Within r2SCAN, ThCr2Si2 in I4/mmm is found to have a number of electrons in occupied 6d states per Th atom of 2.9, a normalized first moment of the occupied Th 6d projected density of states about EF of -3.02 eV, a number of electrons in occupied 5f states per Th atom of 0.5, a normalized first moment of the occupied Th 5f projected density of states about EF of -2.00 eV, a number of electrons in occupied 3d states per Cr atom of 5.0 and a normalized first moment of the occupied Cr 3d projected density of states about EF of -2.35 eV.
C16H16N2O3 in P-1 was studied in r²SCAN+rVV10, where its number of electrons in occupied 2p states per C atom equals 2.7, its VBM-referenced center of mass of the occupied C 2p partial DOS equals -5.50 eV, its number of electrons in occupied 1s states per H atom equals 0.7, its VBM-referenced center of mass of the occupied H 1s partial DOS equals -5.95 eV, its number of electrons in occupied 2p states per O atom equals 4.5 and its VBM-referenced center of mass of the occupied O 2p partial DOS equals -3.87 eV.
Within r2SCAN, Y5Pd6In11 in Cmmm is found to have a number of electrons in occupied 4d states per Y atom of 1.9, a normalized first moment of the occupied Y 4d projected density of states about EF of -2.40 eV, a number of electrons in occupied 4d states per Pd atom of 9.3, a normalized first moment of the occupied Pd 4d projected density of states about EF of -3.46 eV, a number of electrons in occupied 5s states per In atom of 1.1 and a normalized first moment of the occupied In 5s projected density of states about EF of -6.08 eV.
Nb3SnB2 in P63/mmc was studied in r2SCAN, where its number of electrons in occupied 4d states per Nb atom equals 4.1, its normalized first moment of the occupied Nb 4d projected density of states about EF equals -2.88 eV, its number of electrons in occupied 5s states per Sn atom equals 1.3, its normalized first moment of the occupied Sn 5s projected density of states about EF equals -7.88 eV, its number of electrons in occupied 5p states per Sn atom equals 2.6 and its normalized first moment of the occupied Sn 5p projected density of states about EF equals -3.44 eV.
MgGa2H2F6 in P-3m1 was studied in r²SCAN+rVV10, where its number of electrons in occupied 4s states per Ga atom equals 0.7, its VBM-referenced center of mass of the occupied Ga 4s partial DOS equals -3.78 eV, its number of electrons in occupied 4p states per Ga atom equals 0.8, its VBM-referenced center of mass of the occupied Ga 4p partial DOS equals -2.19 eV, its number of electrons in occupied 1s states per H atom equals 1.1 and its VBM-referenced center of mass of the occupied H 1s partial DOS equals -0.78 eV.
Within r²SCAN+rVV10, ordered Ba3PtI0.5Br1.5 in C2/m is found to have a number of electrons in occupied 5p states per Ba atom of 5.9, a normalized first moment of the occupied Ba 5p projected density of states about EF of -14.60 eV, a number of electrons in occupied 5d states per Pt atom of 9.5, a normalized first moment of the occupied Pt 5d projected density of states about EF of -3.14 eV, a number of electrons in occupied 5p states per I atom of 5.7 and a normalized first moment of the occupied I 5p projected density of states about EF of -5.55 eV.
Sc5NiIn4 in P4/mmm was studied in r2SCAN, where its number of electrons in occupied 3d states per Sc atom equals 1.9, its normalized first moment of the occupied Sc 3d projected density of states about EF equals -1.68 eV, its number of electrons in occupied 3d states per Ni atom equals 8.9, its normalized first moment of the occupied Ni 3d projected density of states about EF equals -2.16 eV, its number of electrons in occupied 5s states per In atom equals 1.2 and its normalized first moment of the occupied In 5s projected density of states about EF equals -5.93 eV.
Within r²SCAN+U+rVV10, RbPbCo2Cl8 in R-3 is found to have a number of electrons in occupied 4p states per Rb atom of 6.0, a normalized first moment of the occupied Rb 4p projected density of states about EF of -9.09 eV, a number of electrons in occupied 6s states per Pb atom of 1.8, a normalized first moment of the occupied Pb 6s projected density of states about EF of -6.32 eV, a number of electrons in occupied 6p states per Pb atom of 1.3 and a number of electrons in occupied 3d states per Co atom of 7.2.